DFT (PBE) gives the CoNiSi2 (100) surface (space group Pmn21, #31) (6.3 Å film) a mean distance to the nearest neighbour of 2.228 Å, a distance between the film's outermost nuclei of 4.562 Å and a shortest distance between two atoms of 2.193 Å.

DFT (PBE) gives the SiC (10-10) surface (space group P63/mmc, #194) (7.5 Å film) a mean distance to the nearest neighbour of 1.997 Å, a distance between the film's outermost nuclei of 6.440 Å and a shortest distance between two atoms of 1.972 Å.

DFT (LDA) gives the TiO2-II (100) surface (9.0 Å film) a mean distance to the nearest neighbour of 1.834 Å, a distance between the film's outermost nuclei of 8.786 Å and a shortest distance between two atoms of 1.765 Å.

DFT (PBE) predicts that the rhombohedral GeTe (11-20) surface (4.2 Å film) has a mean distance to the nearest neighbour of 2.797 Å, a distance between the film's outermost nuclei of 2.189 Å and a shortest distance between two atoms of 2.797 Å.

DFT (PBE) gives the Cr2CO (11-20) surface (space group P-6m2, #187) (8.2 Å film) (remark: doubtful) a mean distance to the nearest neighbour of 1.967 Å, a distance between the film's outermost nuclei of 6.853 Å and a shortest distance between two atoms of 1.919 Å.

DFT (PBEsol) gives the PtNi2 (10-11) surface (space group P-3m1, #164) (8.5 Å film) a mean distance to the nearest neighbour of 2.418 Å, a distance between the film's outermost nuclei of 7.107 Å and a shortest distance between two atoms of 2.344 Å.

DFT (PBEsol) predicts that a (010) thin film of HfVO4 (about 13 Å thick ({110} on the underlying tetragonal axes), with S for the outermost O) has a mean distance to the nearest neighbour of 1.980 Å, a height between the outermost atoms of 13.65 Å and a distance from a replaced site to the nearest atom of the rest of the film of 2.268 Å.

DFT (r2SCAN) predicts that the tetragonal AgGaS2 (110) surface (10.0 Å film) has a mean distance to the nearest neighbour of 2.307 Å, a distance between the film's outermost nuclei of 9.227 Å and a shortest distance between two atoms of 2.161 Å.

DFT (PBEsol) gives the Ag2CuSn (100) surface (space group Pmn21, #31) (4.6 Å film) a mean distance to the nearest neighbour of 2.735 Å, a distance between the film's outermost nuclei of 2.478 Å and a shortest distance between two atoms of 2.711 Å.

DFT (r2SCAN) gives the ordered Mg0.5Zn0.5O (010) surface (space group Cmmm, #65) (11.7 Å film) a mean distance to the nearest neighbour of 1.913 Å, a distance between the film's outermost nuclei of 10.75 Å and a shortest distance between two atoms of 1.890 Å.

DFT (PBE) predicts that the α-quartz SiO2 (0001) surface (7.4 Å film) has a mean distance to the nearest neighbour of 1.601 Å, a distance between the film's outermost nuclei of 6.689 Å and a shortest distance between two atoms of 1.532 Å.

DFT (PBEsol) gives the (100) surface of Bi2O2Se (space group I4/mmm) (7.7 Å film) a mean distance to the nearest neighbour of 2.305 Å, a distance between the film's outermost nuclei of 6.033 Å and a shortest distance between two atoms of 2.086 Å.

DFT (PBEsol) predicts that the PdNiSi2 (010) surface (space group Pmc21, #26) (5.8 Å film) has a mean distance to the nearest neighbour of 2.326 Å, a distance between the film's outermost nuclei of 4.711 Å and a shortest distance between two atoms of 2.292 Å.

DFT (PBE) predicts that the (11-20) surface of RhCo (space group P-6m2) (4.0 Å film) has a mean distance to the nearest neighbour of 2.409 Å, a distance between the film's outermost nuclei of 2.603 Å and a shortest distance between two atoms of 2.244 Å.

DFT (PBEsol) gives the LuNi2B2C (100) surface (space group I4/mmm, #139) (6.9 Å film) a mean distance to the nearest neighbour of 1.814 Å, a distance between the film's outermost nuclei of 5.365 Å and a shortest distance between two atoms of 1.456 Å.

DFT (PBEsol) predicts that the full-Heusler Co2MnGa (110) surface (6.0 Å film) has a mean distance to the nearest neighbour of 2.385 Å, a distance between the film's outermost nuclei of 4.258 Å and a shortest distance between two atoms of 2.331 Å.

DFT (PBEsol) predicts that the RuNiAgAl2 (110) surface (space group I4mm, #107) (6.3 Å film) has a mean distance to the nearest neighbour of 2.488 Å, a distance between the film's outermost nuclei of 4.342 Å and a shortest distance between two atoms of 2.318 Å.

DFT (r2SCAN) gives the (001) surface of BaTeO3 (space group P21/m) (20.3 Å film) a mean distance to the nearest neighbour of 2.047 Å, a distance between the film's outermost nuclei of 18.52 Å and a shortest distance between two atoms of 1.867 Å.

DFT (PBE) predicts that the hexagonal close-packed Pt (11-20) surface (5.5 Å film) has a mean distance to the nearest neighbour of 2.546 Å, a distance between the film's outermost nuclei of 3.726 Å and a shortest distance between two atoms of 2.546 Å.

DFT (PBE) predicts that the ordered Sn0.5Ge0.5 (11-20) surface (space group P63/mmc, #194) (6.2 Å film) has a mean distance to the nearest neighbour of 2.824 Å, a distance between the film's outermost nuclei of 4.289 Å and a shortest distance between two atoms of 2.783 Å.

DFT (PBEsol) predicts that the alpha-NaS (10-10) surface (space group P-62m, #189) (11.0 Å film) has a mean distance to the nearest neighbour of 2.453 Å, a distance between the film's outermost nuclei of 8.771 Å and a shortest distance between two atoms of 2.128 Å.

DFT (PBE) gives the (11-20) surface of NbMoN2 (space group P3m1) (5.8 Å film) a mean distance to the nearest neighbour of 2.073 Å, a distance between the film's outermost nuclei of 4.256 Å and a shortest distance between two atoms of 2.028 Å.

DFT (PBEsol) predicts that the In2CS (11-20) surface (space group R3m, #160) (7.6 Å film) has a mean distance to the nearest neighbour of 2.234 Å, a distance between the film's outermost nuclei of 6.020 Å and a shortest distance between two atoms of 2.104 Å.

DFT (PBEsol) gives the half-Heusler YNiBi (110) surface (space group F-43m, #216) (13.5 Å film) a mean distance to the nearest neighbour of 2.693 Å, a distance between the film's outermost nuclei of 11.63 Å and a shortest distance between two atoms of 2.548 Å.

DFT (PBE) gives the Mn3Sn (0001) surface (space group P63/mmc, #194) (8.6 Å film) a mean distance to the nearest neighbour of 2.562 Å, a distance between the film's outermost nuclei of 7.059 Å and a shortest distance between two atoms of 2.455 Å.

DFT (r2SCAN) predicts that the (11-20) surface of wurtzite AlSb (space group P63mc) (6.5 Å film) has a mean distance to the nearest neighbour of 2.653 Å, a distance between the film's outermost nuclei of 4.822 Å and a shortest distance between two atoms of 2.631 Å.

DFT (PBE) predicts that the HfPtSi2 (010) surface (space group Pmc21, #26) (13.6 Å film) has a mean distance to the nearest neighbour of 2.548 Å, a distance between the film's outermost nuclei of 12.69 Å and a shortest distance between two atoms of 2.464 Å.

DFT (PBEsol) predicts that the Nb2Cr2CN (110) surface (space group P4mm, #99) (6.4 Å film) (remark: doubtful) has a mean distance to the nearest neighbour of 2.011 Å, a distance between the film's outermost nuclei of 4.678 Å and a shortest distance between two atoms of 1.934 Å.

DFT (PBE) predicts that the chalcopyrite AgInTe2 (110) surface (4.6 Å film) has a mean distance to the nearest neighbour of 2.743 Å, a distance between the film's outermost nuclei of 3.278 Å and a shortest distance between two atoms of 2.721 Å.

DFT (PBEsol) predicts that the ordered NiGe0.5Si0.5 (010) surface (space group Pmc21, #26) (16.9 Å film) has a mean distance to the nearest neighbour of 2.285 Å, a distance between the film's outermost nuclei of 15.51 Å and a shortest distance between two atoms of 2.213 Å.

DFT (r2SCAN) gives the (010) surface of HfZrO4 (space group Pmmn) (7.1 Å film) a mean distance to the nearest neighbour of 2.012 Å, a distance between the film's outermost nuclei of 5.662 Å and a shortest distance between two atoms of 1.981 Å.

DFT (PBEsol) gives the C49-TiSi2 (100) surface (7.0 Å film) a mean distance to the nearest neighbour of 2.465 Å, a distance between the film's outermost nuclei of 5.379 Å and a shortest distance between two atoms of 2.417 Å.